{"formula": "low-density amorphous InGaZnO4 (4.75 g/cm³)", "case": "Ga atom (bonded to 4 O; 3.80 Å from the defect) at an O vacancy (charge +2; the missing O was bonded to 1 In, 1 Ga and 1 Zn; nearest metals Zn at 2.0 Å, In at 2.3 Å, Ga at 2.9 Å, Zn at 3.2 Å and Ga at 3.3 Å)", "xc": "HSE06 on r2SCAN geometries", "remark": "such values missed their lab check; a learned potential made the glass", "quadrupole interaction constant C_Q of the ⁷¹Ga nucleus [MHz]": -15.9}
{"formula": "Si4O5N2 (amorphous)", "case": "reaction Si-N + NH3 → Si-NH2 + H-N of one molecule with one Si-N bond, cleavage of one typical 1.71 Å bond between the attacked Si (bonded to 1 O, 3 N) and N (bonded to 3 Si, at 113° and 119° to the cleaved bond)", "xc": "r2SCAN on r2SCAN+rVV10 geometries", "remark": "barely checked against measurements; a learned potential made the glass; other bonds change too; probably about 0.2 eV too low, to judge by coupled cluster on molecules; includes the molecule's move from another atom, where it may react more easily; the attacked bond doesn't fully break", "energy barrier relative to the most stable pre-reaction complex at the bond [eV]": 2.55}